Calculated properties

PdCrTaO6 (space group P42nm) / r2SCAN+U / mean spins with what they induce (Cr): 3 μB
C14H12CoN2O10 (space group P-1) / r2SCAN+rVV10 / mean spins with what they induce (Co): 3 μB
NiZnNa2F6 (space group P21/c) / r2SCAN+U / mean spins with what they induce (Ni): 2 μB
PdCoLa2O6 (space group P21/c) / r2SCAN+U / mean spins with what they induce (Co): 3 μB
ZnIrRhCa2 (space group Imm2) / r²SCAN / mean spins with what they induce (Rh): 0.31 μB / mean spins with what they induce (Ir): 0.25 μB